DFT results

r2SCAN+rVV10 run on 1T-hafnium disulphide in No. 164, Ir(Hf) center (remark: the spin is unsure) finished: unpaired electrons (charge 0) = 1, unpaired electrons (charge -1) = 0.0
r2SCAN meta-GGA run on MgZn3Se4 in No. 215, Cr(Zn) center, ordered phase of the alloy finished: unpaired electrons (charge +2) = 2, unpaired electrons (charge +1) = 3, unpaired electrons (charge 0) = 4, unpaired electrons (charge -1) = 5, local moment on the Cr atom (charge +2, in its PAW sphere) = 2.33 μB, local moment on the Cr atom (charge +1, in its PAW sphere) = 2.88 μB
r2SCAN+rVV10 run on GaAlSb2 in No. 115, Bi(Ga) center, ordered phase of the alloy finished: unpaired electrons (charge +2) = 0.0, unpaired electrons (charge +1) = 1, unpaired electrons (charge 0) = 0.0, local moment on the Bi atom (charge +1, in its PAW sphere) = -0.03 μB
r2SCAN meta-GGA run on luzonite Ga3AlAs4 in P-43m, interstitial Ni, an ordered alloy (remark: a lower state may be missing) finished: unpaired electrons (charge +1) = 1, unpaired electrons (charge 0) = 0.0, local moment on the Ni atom (charge +1, in its PAW sphere) = 0.59 μB
r2SCAN meta-GGA run on cubic lanthanum(III) oxide in No. 206, W(i) center (remark: the spin is unsure; a lower state may be missing) finished: unpaired electrons (charge 0) = 0.0, local moment on the W atom (charge +5, in its PAW sphere) = 0.69 μB, local moment on the W atom (charge +4, in its PAW sphere) = 1.36 μB, local moment on the W atom (charge +3, in its PAW sphere) = 2.14 μB, local moment on the W atom (charge +2, in its PAW sphere) = 1.45 μB, local moment on the W atom (charge +1, in its PAW sphere) = 0.68 μB
r2SCAN meta-GGA run on Ga3AlP4 in No. 215, Au(Al) center, ordered phase of the alloy (remark: the spin is unsure) finished: unpaired electrons (charge -1) = 1, unpaired electrons (charge -2) = 0.0, local moment on the Au atom (charge -1, in its PAW sphere) = 0.19 μB
r2SCAN+rVV10 run on rhombohedral bismuth triselenide, B(Se) center, site 3a, first coordination shell 6 × Bi, average site–Bi distance 3.07 Å finished: unpaired electrons (charge +5) = 0.0, unpaired electrons (charge +4) = 1
r2SCAN+rVV10 run on rhombohedral bismuth(III) telluride, B(Te) center, site 6c, coordination 3 Bi + 2 Te, d_mean = 3.36 Å finished: unpaired electrons (charge +5) = 0.0, unpaired electrons (charge +4) = 1, local moment on the B atom (charge +4, in its PAW sphere) = 0.03 μB
r2SCAN meta-GGA run on Aurivillius-phase SBT in No. 36, Na(Sr) center finished: unpaired electrons (charge +1) = 0.0, unpaired electrons (charge 0) = 1, unpaired electrons (charge -1) = 0.0
r2SCAN meta-GGA run on ferroelectric LiNbO3 in R3c, interstitial K (remark: a lower state may be missing; the guest may have taken a host atom's site) finished: unpaired electrons (charge +1) = 0.0
r2SCAN meta-GGA run on MgZn7Se8 in No. 216, Cr(Mg) center, ordered phase of the alloy finished: unpaired electrons (charge +2) = 2, unpaired electrons (charge +1) = 3, unpaired electrons (charge 0) = 4, unpaired electrons (charge -1) = 5, local moment on the Cr atom (charge +2, in its PAW sphere) = 2.40 μB, local moment on the Cr atom (charge +1, in its PAW sphere) = 2.91 μB